First-principles data

Crystal & System & Theory & Result \\
\hline
[FeF4(H2O)2]⁻ in aqueous solution & octahedral, S = 5/2 & ωB97M-V/SMD//B3LYP-D4 with no outer waters & HOMO energy -10.831 eV; lowest unoccupied MO energy (orbital may be spatially diffuse) -0.142 eV; continuum-model energy of solvation -369.4 kJ/mol; magnitude of the dipole moment with the center of mass as origin 13.60 D \\
[GaCl2(OH)(H2O)2]⁰(aq) & singlet, trigonal-bipyramidal structure & ωB97M-V/SMD//B3LYP-D4 with no outer waters & HOMO energy -10.717 eV; lowest unoccupied MO energy (orbital may be spatially diffuse) 0.347 eV; continuum-model energy of solvation -116.0 kJ/mol; molecular dipole moment 3.89 D \\
Mn(C2H2N3)(H2O)5⁺ (aq) & octahedral, sextet, ligand bound by 1 ring N; ligand, in any protonation state: 1,2,4-triazole & ωB97M-V/SMD//B3LYP-D4 with no outer waters & HOMO energy -9.182 eV; lowest unoccupied MO energy (orbital may be spatially diffuse) 0.442 eV; continuum-model energy of solvation -372.9 kJ/mol; magnitude of the dipole moment with the center of mass as origin 18.22 D \\
aqueous [FeI(H2O)5]²⁺ & octahedral, sextet & ωB97M-V/SMD//B3LYP-D4 with no outer waters & HOMO energy -9.710 eV; lowest unoccupied MO energy (orbital may be spatially diffuse) -2.451 eV; continuum-model energy of solvation -976.6 kJ/mol; magnitude of the dipole moment with the center of mass as origin 24.44 D \\
[Y(NO3)(H2O)7]2+ cation in aqueous media & capped square antiprismatic, singlet, ligand bound by 2 O; ligand, in any protonation state: nitrate & ωB97M-V/SMD//B3LYP-D4 with no outer waters & HOMO energy -10.902 eV; lowest unoccupied MO energy (orbital may be spatially diffuse) 0.310 eV; continuum-model energy of solvation -1025.5 kJ/mol; magnitude of the dipole moment with the center of mass as origin 25.01 D \\
aqueous [AsO(OH)2]⁻ & trigonal pyramidal, singlet & ωB97M-V/SMD//B3LYP-D4 with no outer waters & HOMO energy -8.835 eV; lowest unoccupied MO energy (orbital may be spatially diffuse) 1.346 eV; continuum-model energy of solvation -299.2 kJ/mol; magnitude of the dipole moment with the center of mass as origin 2.28 D \\
Ce(C6H4O2)(H2O)7⁺ (aq) & tricapped trigonal prismatic, doublet, ligand bound by 2 phenolic O; ligand, in any protonation state: catecholate & ωB97M-V/SMD//B3LYP-D4 with no outer waters & HOMO energy -7.257 eV; lowest unoccupied MO energy (orbital may be spatially diffuse) 0.335 eV; continuum-model energy of solvation -415.5 kJ/mol; magnitude of the dipole moment with the center of mass as origin 19.87 D \\
[CrF3(H2O)]⁻ in aqueous solution & square planar, quintet & ωB97M-V/SMD//B3LYP-D4 with no outer waters & HOMO energy -8.141 eV; lowest unoccupied MO energy (orbital may be spatially diffuse) 0.481 eV; continuum-model energy of solvation -333.6 kJ/mol; magnitude of the dipole moment with the center of mass as origin 9.99 D \\